Simulation summary

Formula & Space group & Method & Absorption threshold for vertical transitions at α = 1 μm⁻¹ [eV] & Calculated onset energy in excess of the band gap E$_g$ [eV] & Absorption threshold for vertical transitions at α = 10 μm⁻¹ [eV] & 589 nm absorption coefficient due to k-conserving transitions [per μm] & Ideal solar cell efficiency for a 0.5 μm thick absorber with direct absorption only [%] \\
\hline
C$_{11}$H$_{13}$N$_3$O$_8$ & P$\bar{1}$ & r2SCAN+rVV10 shifted to the HSE06 gap & 4.42 & 0.27 & 5.24 & 0.00 & 0.0 \\